Simulation summary

ClF₁₂I₃ in No. 8 | rev-vdW-DF2 | alloy formation enthalpy from the Cmc21 parent compounds IF₃ and ClF₃ 7.705 meV/atom | hole effective mass (harmonic mean over directions) 1.632 m_e
IClF6 in Cm | DFT-LDA (remark: doubtful) | alloy formation enthalpy from the Cmc21 parent compounds IF₃ and ClF₃ 15.53 meV/atom